First-principles data

[r²SCAN] PtCrO4 (platinum chromium oxide) (#109), species: O2: energy to give off O2 = 1.66 eV per molecule, mass that the first step gives off as O2 = 3.4 %
[r²SCAN] Th3Pd2Ga9 intermetallic (#71): net moment = 0.0 μB/atom
[r²SCAN] Ag3SbS3 (#146): density = 4.63 g/cm³, energy above competing phases = 53 meV/atom, cohesive energy = 3.02 eV/atom; vs experimental value: Ag3SbS3 (trigonal, R3c): density 5.76 g/cm³
[GGA-PBE] GeO2 (#164): net moment = 0.0 μB/atom